First-principles data

## InGaZnO4 in a low-density amorphous state at 5.53 g/cm³, O atom (bonded to 2 In and 3 Zn at 1.98 to 2.32 Å), sample 4, generated by quenching, no defect introduced
HSE06 on r2SCAN geometries results
remark: such values missed their lab check; a learned potential made the glass
quadrupole coupling C_Q of ¹⁷O: -1.61 MHz

## amorphous oxide with a metal composition of In:Ga:Zn = 1:3:2, O atom (neighbours Ga at 1.84 Å (which has 4 O), Ga at 1.92 Å (3 O), In at 2.14 Å (5 O); 3.29 Å from the defect) at an O vacancy holding one H (charge -1; as H on metal; the missing O was bonded to 3 Ga; nearest metals Ga at 1.6 Å, Ga at 1.8 Å, Ga at 2.1 Å, Ga at 3.4 Å and Ga at 3.6 Å)
r2SCAN meta-GGA results
remark: such values missed their lab check; a learned potential made the glass; metals trap two of the electrons, and in HSE06 such forms are almost never as stable as charge +1
quadrupole coupling C_Q of ¹⁷O: 3.89 MHz
field-gradient asymmetry η: 0.45

## loss of one H atom from adsorbed CHCHCHCHCHO to the Cu(111) surface, leaving CHCHCCHCHO* and H*
r2SCAN+rVV10//rev-vdW-DF2 results
remark: not checked against measurements
reaction energy (each species adsorbed separately): 0.33 eV

## O vacancy near the interface of SiO2-on-Si(001) (structure model 3), z = 5.6 Å into a-SiO2 (z = 0 at interface 1), bonding neighbors: 2 Si
r2SCAN meta-GGA results
remark: one site in one model; one charge is only metastable; not converged with the cell's size; the same calculation in HSE06 missed its lab check
transition level above valence band of Si (+2/+1): -0.23 eV
transition level above valence band of Si (+1/0): -1.95 eV

## C_N defect in a freestanding h-BN monolayer
rev-vdW-DF2 results
remark: the conduction band edge is a weakly bound state; such values missed their lab check
transition level below conduction band (+1/0): 4.87 eV
transition level below conduction band (0/-1): 2.15 eV

## H penetration into Rh(110), H coverage 1.6 atoms/nm², from the most stable subsurface site up to 2.15 Å deep to the most stable site at 2.15–4.3 Å depth, tunneling neglected
BEEF-vdW + harmonic transition-state theory on rescaled rev-vdW-DF2 geometries and vibrations results
log10 of the rate constant in s⁻¹ (200 °C): 8.0
log10 of the rate constant in s⁻¹ (300 °C): 8.8
log10 of the rate constant in s⁻¹ (400 °C): 9.4

## interfacial Ti in the Ir(111)/Si3N4(0001) coincidence interface (beta polymorph of Si3N4), area per solute 1.60 nm², supercell with 25:3 surface cells, rotation angle 30°, in-plane strains in Si3N4 of 3.2% and 3.2%
DFT (PBEsol) results
remark: the same calculation in r2SCAN missed its lab check; an idealized interface, with no sites tried inside the Si3N4
Rice-Wang change in the work of separation per solute atom (negative if embrittling) (solute on the Ir fracture surface): 0.28 eV

## Mn substituting for Al at the Σ5 (310)[001] symmetric tilt grain boundary in CsCl-type RhAl, one solute atom per 0.84 nm²
DFT (PBEsol) results
remark: not checked against measurements
Rice-Wang change in the work of separation per solute atom (negative if embrittling) (solute at its most stable site on either fracture surface): 0.21 eV

## clean ruthenium (0001) surface, reaction [C4H4S]* + Ru(tmm)(CO)3 → [C4H4S]Ru(tmm)(CO)2* + CO (Ru(tmm)(CO)3 = tricarbonyl(trimethylenemethane)ruthenium) at a full inhibitor layer of thiophene (bound by thiophene → C4H4S*; 2.5 per nm²), simulation cell cross-section 1.57 nm²
r2SCAN+rVV10 results
remark: an unconfirmed saddle
reacting Ru-S distance at the transition state: 4.52 Å
reacting Ru-C distance at the transition state: 2.69 Å

## gas-phase reaction GeEt4 + H2O → GeEt3(OH) + C2H6
ωB97M(2)//PBE0-D3(BJ) results
remark: not checked against measurements
reaction enthalpy at 298 K: -53.6 kJ/mol

## Lu2Ir3Si5 (Ibam), r2SCAN structure, axes c < a < b
HSE06 hybrid DFT results
mean Fermi velocity: 4.59 ×10⁵ m/s

## glassy Al2O3, reaction Al-O + HF → Al-F + H-O of one molecule with one Al-O bond, at one 1.91 Å bond picked as typical, with the attacked Al bonded to 5 O, and the leaving O to 4 Al at angles of 91°, 92° and 156° to the bond, in the product
r2SCAN+rVV10 results
remark: a learned potential made the glass; the molecule splits at another bond first; the attacked bond doesn't fully break
distance from the attacked Al to the leaving O: 2.25 Å
distance from the attacked Al to the molecule's F: 1.81 Å
distance from the molecule's F to the transferred H: 1.42 Å
distance from the leaving O to the transferred H: 1.03 Å